[rev-vdW-DF2] PbZrTe (P4/nmm): calculated energy gap = 0.00 eV
[r²SCAN+rVV10] La2SiBr2 (C2/m): calculated energy gap = 0.00 eV
[r²SCAN+rVV10] Na2SeO4 (Fddd): calculated energy gap = 4.35 eV
[DD-r²SCANH with spin-orbit coupling] CsTaB2O6 (Pmn21): calculated energy gap = 6.57 eV